Calculated properties

According to GGA-PBEsol, orthorhombic Ni5Si (nickel silicide) (Cmmm) has a longitudinal acoustic velocity (polycrystalline average) of 6.470 km/s, a transverse sound velocity vt of the polycrystalline aggregate of 3.279 km/s and a Debye temperature derived from elastic moduli of 502.1 K. According to PET-OMAD-S (machine-learned potential), cubic intermetallic Ti5Pt3 (Im-3m) has a longitudinal acoustic velocity (polycrystalline average) of 4.539 km/s, a transverse sound velocity vt of the polycrystalline aggregate of 2.043 km/s and a Debye temperature derived from elastic moduli of 276.0 K. At the GGA-PBEsol level, MgLaAgSiGe (C2221) shows a longitudinal acoustic velocity (polycrystalline average) of 4.658 km/s, a transverse sound velocity vt of the polycrystalline aggregate of 2.531 km/s and a Debye temperature derived from elastic moduli of 308.1 K. According to GGA-PBEsol, cubic intermetallic TaMn4Pt (F-43m) has a longitudinal acoustic velocity (polycrystalline average) of 5.734 km/s, a transverse sound velocity vt of the polycrystalline aggregate of 2.917 km/s and a Debye temperature derived from elastic moduli of 422.5 K. As measured, PbS (Fm-3m) has a longitudinal speed of sound of 3460 m/s (NaCl type), a transverse speed of sound of 1910 m/s (NaCl type) and a Debye temperature of 227 K (200 K, calorimetric). According to r²SCAN, rock-salt lead monosulfide has a longitudinal acoustic velocity (polycrystalline average) of 3.685 km/s, a transverse sound velocity vt of the polycrystalline aggregate of 2.082 km/s and a Debye temperature derived from elastic moduli of 230.8 K. At the GGA-PBEsol level, triclinic Zn2SiGePAs3 (P1) shows a longitudinal acoustic velocity (polycrystalline average) of 5.309 km/s, a transverse sound velocity vt of the polycrystalline aggregate of 3.055 km/s and a Debye temperature derived from elastic moduli of 365.4 K. At the PET-OMat-S (machine-learned potential) level, cubic intermetallic TaMn4Rh (F-43m) shows a longitudinal acoustic velocity (polycrystalline average) of 5.732 km/s, a transverse sound velocity vt of the polycrystalline aggregate of 2.987 km/s and a Debye temperature derived from elastic moduli of 428.4 K. At the PET-OMAD-S (machine-learned potential) level, WIr3 (Pm-3m) shows a longitudinal acoustic velocity (polycrystalline average) of 5.328 km/s, a transverse sound velocity vt of the polycrystalline aggregate of 3.098 km/s and a Debye temperature derived from elastic moduli of 421.3 K. According to GGA-PBEsol, trigonal intermetallic Co3AlGa2 (P-3m1) has a longitudinal acoustic velocity (polycrystalline average) of 6.204 km/s, a transverse sound velocity vt of the polycrystalline aggregate of 3.302 km/s and a Debye temperature derived from elastic moduli of 488.5 K. According to HSE, In4AsBi3 (P-43m) has a longitudinal acoustic velocity (polycrystalline average) of 3.138 km/s, a transverse sound velocity vt of the polycrystalline aggregate of 1.706 km/s and a Debye temperature derived from elastic moduli of 172.1 K. At the PET-OMAD-S (machine-learned potential) level, rhombohedral ruthenium monosilicide (R-3m) shows a longitudinal acoustic velocity (polycrystalline average) of 6.783 km/s, a transverse sound velocity vt of the polycrystalline aggregate of 3.610 km/s and a Debye temperature derived from elastic moduli of 520.1 K. According to GGA-PBEsol, orthorhombic intermetallic NbWMo4 (Cmmm) has a longitudinal acoustic velocity (polycrystalline average) of 6.084 km/s, a transverse sound velocity vt of the polycrystalline aggregate of 3.211 km/s and a Debye temperature derived from elastic moduli of 426.9 K.